First-principles data

Task: estimate the r2SCAN result for monoclinic Zr6C2NSe3 in C2/m.
Answer: nearest neighbours (Zr–C) 2.32 Å, nearest neighbours (Zr–N) 2.33 Å and nearest neighbours (Zr–Se) 2.81 Å

Task: estimate the r²SCAN+rVV10 shifted to the HSE06 gap result for triclinic C6H16Cl2P2Sn in P-1.
Answer: onset of direct absorption at 1 per μm 4.35 eV, calculated onset above band gap 0.08 eV, onset of direct absorption at 10 per μm 4.49 eV, direct absorption at 589 nm 0.00 per μm and efficiency of an ideal solar cell 0.5 μm thick by direct absorption 0.0 %

Task: estimate the r2SCAN result for orthorhombic Ca3Ag3Ga8 in Immm.
Answer: nearest neighbours (Ga–Ga) 2.57 Å, nearest neighbours (Ag–Ga) 2.67 Å and nearest neighbours (Ca–Ga) 3.08 Å

Task: estimate the r2SCAN result for BaCaSn in P4/nmm.
Answer: hole mass (in the ab plane) 0.81 m_e and hole mass (along c) 4.0 m_e

Q: What does r2SCAN give for orthorhombic RaScF5 in Cmcm?
A: The hole mass (along c) is 0.79 m_e, the hole mass (along a) is 23 m_e and the hole mass (along b) is 26 m_e.

Q: What does HSE06 give for orthorhombic SrCuCrS3 in Cmcm?
A: The calculated least direct gap is 1.24 eV.

Task: estimate the r2SCAN result for tetragonal TiFeAs in P4/nmm.
Answer: states at the Fermi level 0.26 per eV per atom

Q: What does r2SCAN give for Li7MnN4 in P42/nmc?
A: The hole mass (in the ab plane) is 1.5 m_e.